Simulation summary

## rhombohedral Ge7C (R3)
SevenNet-l3i5 (machine-learned potential) results
shear modulus (VRH average): 14.49 GPa
VRH-averaged elastic modulus E: 39.61 GPa
elastic constant C11: 72.91 GPa
elastic constant C12: 44.51 GPa
elastic constant C13: 37.55 GPa
elastic constant C33: 62.59 GPa

## ZrSiO4 (Ima2), at 3 GPa
GGA-PBEsol results
remark: doubtful
hole effective mass (harmonic mean over directions): 2.463 m_0

## monoclinic ZrSnS2Se2 (C2), uniaxial [010] strain of +3%
GGA-PBE results
energy relative to the unstrained structure: 0.974 meV/atom
uniaxial stress (tension positive): 0.299 GPa

## Y6ScInN8 (C2/m), +2.4% uniaxial strain along [001]
PET-MAD-S 1.6 (machine-learned potential) results
volume: 14.2 Å^3/atom